{"compound": "Bi4Au3La3", "space_group": "I-43d, cubic", "system": "Au antisite on the La site (Au_La), Δμ at the growth limit of lowest defect ΔH_f", "method": "r2SCAN+rVV10 with HSE06 band edges", "defect formation energy ΔH_D,q (q = 0, E_F = E_V) [eV]": 2.04, "defect formation energy ΔH_D,q (q = -1, E_F = E_V) [eV]": 2.17, "defect formation energy ΔH_D,q (q = -2, E_F = E_V) [eV]": 2.38, "defect formation energy ΔH_D,q (q = -3, E_F = E_V) [eV]": 3.92}
{"compound": "MgB4(100) slab", "space_group": "Pnma, orthorhombic", "system": "MgB termination above 2 B, from the bulk band edges", "method": "DFT-HSE06", "electron affinity χ [eV]": 2.08}